| crystal | symmetry | system | theory | remark | magnetic moment per atom [μB per atom] | measured |
|---|---|---|---|---|---|---|
| monoclinic Co-Au-Ag compound CoAu2Ag | C2/m, no. 12 | -0.8% uniaxial strain along [100] | revPBE | - | 0.45 | - |
| tetragonal Sc-Ta-Fe-Pt compound ScTaFe3Pt3 | P-4m2, no. 115 | - | PBE | - | 0.71 | - |
| Cs2MnNiI6 | P-3m1 | - | PBE | - | 0.30 | - |
| tetragonal LiLaVO4 (lithium lanthanum vanadium oxide) | P4/nmm, no. 129 | spins alternating (100) planes | r²SCAN+rVV10 | - | 0.00 | - |
| trigonal Pt-Co-Pd compound PtCo5Pd2 | P3m1, no. 156 | - | PBEsol | - | 1.13 | - |
| hexagonal Ba-Zr-Ni compound BaZrNi10 | P6/mmm, no. 191 | +1% biaxial strain in the (0001) plane | PBE | - | 0.27 | - |
| orthorhombic Lu-V-Hg compound LuVHg | Fmm2, no. 42 | - | r2SCAN | - | 0.00 | - |
| CdBeTiPb2 | P4/nmm | - | PBE | doubtful | 0.12 | - |
| CrIr3Si4 | R3 | - | PBE | - | 0.08 | - |
| orthorhombic MnNiF4 (manganese nickel fluoride) | Cmmm, no. 65 | - | PBE0 | - | 0.50 | - |
| cubic Ca1 Fe1 Nb1 O6 Pb1 | F-43m, no. 216 | - | r2SCAN | - | 0.19 | - |
| CdI2-type VTe2 | - | - | PBE+D3(BJ) | - | 0.25 | - |
| Mn3Co6Ga2Si | P-3m1 | - | PBE | - | 1.09 | - |
| monoclinic Mn-Fe-Ni compound MnFe4Ni11 | Cm, no. 8 | +2.4% biaxial strain in the (010) plane, other dimensions held | PBE | - | 1.35 | - |
| monoclinic BiVS4 (bismuth vanadium sulfide) | P2/m, no. 10 | +3% biaxial strain in the (100) plane | LDA | - | 0.01 | - |
| hexagonal Sb1 Se4 V1 | P-6m2, no. 187 | - | r2SCAN | - | 0.17 | - |
| Ba3MnV2O9 | P63/mmc | - | PBE+U | - | 0.33 | - |
| LiMg14MnO16 | P4/mmm | - | PBEsol | - | 0.12 | - |
| NaRhVO4 | Pnma | - | r2SCAN | - | 0.00 | - |
| AgCo3 | Pmmm | - | PBEsol | - | 1.24 | - |
| rhombohedral V2O3 | - | spins ferromagnetic | WC | - | 0.45 | - |
| monoclinic MgMnZnN3 (magnesium manganese zinc nitride) | Cc, no. 9 | spins alternating (001) planes | r2SCAN | - | 0.00 | - |
| Sr2FeTaO6 | P4/mmm | +1.6% uniaxial strain along [100], other dimensions held | PBEsol | - | 0.36 | - |
| MnTi2O5 | Cmcm | - | PBE+U | - | 0.00 | - |
| orthorhombic Fe-Rh-Pt-Al compound FeRhPtAl | Pmmm, no. 47 | at 1.5 GPa | optB88-vdW | - | 0.95 | - |
| tetragonal La2CoSnO6 (lanthanum cobalt tin oxide) | P4/mmm, no. 123 | at 6 GPa | vdW-DF-C09 | doubtful | 0.05 | - |
| tetragonal ordered Cs1.5K0.5VF6 | P-4m2, no. 115 | - | r2SCAN | - | 0.11 | - |
| orthorhombic Mn-Ni-Hg-Al compound Mn2NiHgAl4 | Pmmm, no. 47 | - | WC | - | 0.54 | - |
| Fe2PtCo | Pmmm | - | PW91 | - | 1.87 | - |
| rhombohedral Mn2CrFe3O8 (manganese chromium iron oxide) | R-3m, no. 166 | - | PBE+U | - | 0.57 | MnFe1.5Cr0.5O4 (alloy, spinel, Fd-3m): saturation moment per atom = 0.247 μB (4 K) |
| trigonal MnWSb2 (manganese tungsten antimonide) | P-3m1, no. 164 | at 1.5 GPa | PBE | - | 0.44 | - |
| tetragonal Cr2 O2 Se1 | I41md, no. 109 | at 4.5 GPa | PBEsol | - | 0.84 | - |